Crystal & Symmetry & System & Theory & Remark & Result \\
\hline
NbAl12 & Im-3 & neutral Al vacancy, 26 atoms per supercell & optB88-vdW & - & density of states within about 0.4 eV of the Fermi level 0.483 states/eV per atom \\
zinc-blende GaSb & F-43m & Ge substituting for Sb, 1 in 16 & PBE+D3(BJ) & doubtful: it includes the strain energy of another functional's geometry & substitution energy 0.3 eV \\
alpha-ZrSi & Pnma & (010) surface, 7.6 Å film & PET-MAD-S 1.6 (machine-learned potential) & - & surface energy 2.0 J/m² \\
Sc2Ni2Sn & P4/mbm & (100) surface, 3.5 Å film & DFT (r2SCAN) & doubtful: it includes the strain energy of another functional's geometry & surface energy 1.6 J/m² \\
Nb2CP & P63/mmc & Sc substituting for Nb, 1 in 16 & DFT (r2SCAN) & - & lattice constant a 3.309 Å; lattice constant c 11.56 Å; mean distance from the doped site to its 3 nearest neighbours 2.270 Å; change in volume per atom 0.438 % \\
AlInGa4As6 & C222 & - & PET-MAD-S 1.6 (machine-learned potential) & - & volume 24 Å³ per atom \\
NaLiTa2O6 & R3 & Cd substituting for Li, 1 in 4 & PET-OMat-S (machine-learned potential) & - & substitution energy 2.9 eV \\
HfVMo2 & P2/m & Ta substituting for V, 25% Ta & DFT-LDA & - & density of states within about 0.4 eV of the Fermi level 1.004 states/eV per atom \\
NbMoN2 & P-6m2 & neutral antisite Mo on the Nb sublattice, 36 atoms per supercell, pure elements as reference & SevenNet-l3i5 (machine-learned potential) & - & defect formation energy 0.8 eV \\
NiSe (nickel selenide) & P4/nmm & sheet, 1 monolayer & MACE-MPA-0 (machine-learned potential) & doubtful: it includes the strain energy of another functional's geometry & energy of formation -0.1 eV per atom \\
MnP-type nickel germanide & - & (001) surface, 8.6 Å slab & DFT (PBEsol) & - & surface energy 1.7 J/m² \\
ordered CdS0.5Se0.5 & P3m1 & (11-20) surface, 8.4 Å slab & PBE0@PBE & - & calculated band gap 3.3 eV \\